Formula; Case; Functional; Remark; E_a,des of the gaseous product at 250 °C (Arrhenius) [eV]; log10 of the product desorption prefactor in s⁻¹ (250 °C); log10 k_des (k_des in s⁻¹) for the gaseous product at 250 °C
amorphous SiO₂ with 4.1 OH/nm²; "reaction O-H* + RuCp2 → O-Ru(C5H5)* + CpH (RuCp2 = bis(cyclopentadienyl)ruthenium) at a full inhibitor layer of bis(dimethylamino)dimethylsilane (bound by SiMe2(NMe2)2 + H* → SiC4H12N* + C2H7N; 2.1 per nm²), 1.45 nm² cell, gas at 10 Pa"; transition-state theory on r2SCAN+rVV10; "not checked against measurements; one patch of a glass that a learned potential made; the separated products may be too high; the slab has a lower form; with estimated vibrations"; 1.11; 18.0; 7.3